Computed values

At the a dielectric-dependent hybrid + SOC level, the β-Ga0.5Al1.5O3/β-Ga1.75Al0.25O3 interface, strained to β-Al1.25Ga0.75O3 (001) shows a conduction band offset E_c(β-Ga1.75Al0.25O3) − E_c(β-Ga0.5Al1.5O3) of -1.226 eV, a calculated energy gap of β-Ga0.5Al1.5O3 of 6.972 eV and a calculated energy gap of β-Ga1.75Al0.25O3 of 5.494 eV. At the HSE06 + SOC level, the gallium arsenide/Ga0.3125In0.6875P interface, strained to GaAs (001) shows a conduction band offset E_c(Ga0.3125In0.6875P) − E_c(GaAs) of -0.008 eV, a valence band offset E_v(GaAs) − E_v(Ga0.3125In0.6875P) of 0.374 eV, a calculated energy gap of GaAs of 1.304 eV and a calculated energy gap of Ga0.3125In0.6875P of 1.670 eV. According to a dielectric-dependent hybrid + SOC, Ba0.5Ca0.5SnO3/PbTiO3 on Ba0.5Ca0.5SnO3(001) (remark: this method failed a lab check: barrier for electrons) has a conduction band offset E_c(PbTiO3) − E_c(Ba0.5Ca0.5SnO3) of 0.098 eV. At the a dielectric-dependent hybrid + SOC level, the PbSn0.25Zr0.75O3/bismuth indate interface, strained to PbSn0.25Zr0.75O3 (001) (remark: this method failed a lab check: barrier for electrons) shows a conduction band offset E_c(BiInO3) − E_c(PbSn0.25Zr0.75O3) of -0.170 eV. At the HSE06 + SOC level, GaAs/In0.3125Al0.6875P on GaAs(001) shows a conduction band offset E_c(In0.3125Al0.6875P) − E_c(GaAs) of -0.005 eV, a valence band offset E_v(GaAs) − E_v(In0.3125Al0.6875P) of 0.787 eV, a calculated energy gap of GaAs of 1.304 eV and a calculated energy gap of In0.3125Al0.6875P of 2.087 eV. According to HSE06 + SOC, the In0.5625Al0.1875Ga0.25As/indium phosphide interface, strained to InP (110) has a conduction band offset E_c(InP) − E_c(In0.5625Al0.1875Ga0.25As) of 0.140 eV, a valence band offset E_v(In0.5625Al0.1875Ga0.25As) − E_v(InP) of 0.360 eV, a calculated energy gap of In0.5625Al0.1875Ga0.25As of 0.885 eV and a calculated energy gap of InP of 1.384 eV. At the HSE06 + SOC level, the Ga0.8125Al0.1875P/Ga0.5625Al0.4375P interface, strained to GaAs0.1875P0.8125 (001) shows a conduction band offset E_c(Ga0.5625Al0.4375P) − E_c(Ga0.8125Al0.1875P) of -0.148 eV, a valence band offset E_v(Ga0.8125Al0.1875P) − E_v(Ga0.5625Al0.4375P) of 0.154 eV, a calculated energy gap of Ga0.8125Al0.1875P of 2.172 eV and a calculated energy gap of Ga0.5625Al0.4375P of 2.179 eV. According to HSE06 + SOC, the Hg0.25Mg0.75S0.4375Se0.5625/Hg0.3125Cd0.6875S0.875Te0.125 interface, strained to InP (001) has a conduction band offset E_c(Hg0.3125Cd0.6875S0.875Te0.125) − E_c(Hg0.25Mg0.75S0.4375Se0.5625) of -0.706 eV, a valence band offset E_v(Hg0.25Mg0.75S0.4375Se0.5625) − E_v(Hg0.3125Cd0.6875S0.875Te0.125) of -0.606 eV, a calculated energy gap of Hg0.25Mg0.75S0.4375Se0.5625 of 2.430 eV and a calculated energy gap of Hg0.3125Cd0.6875S0.875Te0.125 of 1.118 eV. At the a dielectric-dependent hybrid + SOC level, the β-Ga1.5Al0.5O3/β-Ga1.25Al0.75O3 interface, strained to β-Ga1.25Al0.75O3 (001) shows a conduction band offset E_c(β-Ga1.25Al0.75O3) − E_c(β-Ga1.5Al0.5O3) of 0.237 eV, a calculated energy gap of β-Ga1.5Al0.5O3 of 5.611 eV and a calculated energy gap of β-Ga1.25Al0.75O3 of 5.937 eV. According to a dielectric-dependent hybrid + SOC, β-Al1.25Ga0.75O3/β-Al1.25In0.25Ga0.5O3 on β-Al1.25In0.25Ga0.5O3(010) has a conduction band offset E_c(β-Al1.25In0.25Ga0.5O3) − E_c(β-Al1.25Ga0.75O3) of -0.587 eV, a calculated energy gap of β-Al1.25Ga0.75O3 of 6.545 eV and a calculated energy gap of β-Al1.25In0.25Ga0.5O3 of 6.031 eV. At the HSE06 + SOC level, the Mg0.5Hg0.5S/Mg0.875Cd0.125S interface, strained to InP (001) shows a conduction band offset E_c(Mg0.875Cd0.125S) − E_c(Mg0.5Hg0.5S) of 1.264 eV, a valence band offset E_v(Mg0.5Hg0.5S) − E_v(Mg0.875Cd0.125S) of 0.609 eV, a calculated energy gap of Mg0.5Hg0.5S of 1.959 eV and a calculated energy gap of Mg0.875Cd0.125S of 3.832 eV. According to a dielectric-dependent hybrid + SOC, the lead metastannate/potassium niobate interface, strained to KNbO3 (001) (remark: this method failed a lab check: barrier for electrons) has a conduction band offset E_c(KNbO3) − E_c(PbSnO3) of -0.670 eV. According to HSE06 + SOC, the In0.75Ga0.25As0.25P0.75/Al0.625Ga0.375As0.625P0.375 interface, strained to GaAs0.75Sb0.25 (110) has a conduction band offset E_c(Al0.625Ga0.375As0.625P0.375) − E_c(In0.75Ga0.25As0.25P0.75) of 0.415 eV, a valence band offset E_v(In0.75Ga0.25As0.25P0.75) − E_v(Al0.625Ga0.375As0.625P0.375) of 0.116 eV, a calculated energy gap of In0.75Ga0.25As0.25P0.75 of 1.300 eV and a calculated energy gap of Al0.625Ga0.375As0.625P0.375 of 1.831 eV. According to HSE06 + SOC, Hg0.3125Cd0.6875Se/ZnTe on CdSe0.875Te0.125(001) has a conduction band offset E_c(ZnTe) − E_c(Hg0.3125Cd0.6875Se) of 1.611 eV, a valence band offset E_v(Hg0.3125Cd0.6875Se) − E_v(ZnTe) of -0.509 eV, a calculated energy gap of Hg0.3125Cd0.6875Se of 0.787 eV and a calculated energy gap of ZnTe of 1.889 eV. At the HSE06 + SOC level, the AlP0.5625As0.4375/Al0.625In0.375P interface, strained to Al0.625In0.375P (001) shows a conduction band offset E_c(Al0.625In0.375P) − E_c(AlP0.5625As0.4375) of 0.176 eV, a valence band offset E_v(AlP0.5625As0.4375) − E_v(Al0.625In0.375P) of 0.062 eV, a calculated energy gap of AlP0.5625As0.4375 of 1.951 eV and a calculated energy gap of Al0.625In0.375P of 2.189 eV. At the HSE06 + SOC level, the MgTe0.1875Se0.8125/zinc telluride interface, strained to CdS0.0625Se0.9375 (001) shows a conduction band offset E_c(ZnTe) − E_c(MgTe0.1875Se0.8125) of 0.255 eV, a valence band offset E_v(MgTe0.1875Se0.8125) − E_v(ZnTe) of -1.259 eV, a calculated energy gap of MgTe0.1875Se0.8125 of 2.974 eV and a calculated energy gap of ZnTe of 1.971 eV.